Calculated properties

Task: estimate the ωB97M-V//r2SCAN+rVV10 result for WCl5 adsorbed on fluorinated bixbyite Y2O3(111), with 3.1 bridging F per nm² (coverage 0.52 per nm², intact) (remark: not checked against measurements).
Answer: E$_{ads}$ (negative for stable adsorption) -3.67 eV